| Crystal | Space group | Theory | Enthalpy of formation [eV/atom] |
|---|---|---|---|
| SnGe$_7$ | P3m1 | LAK | 0.0 |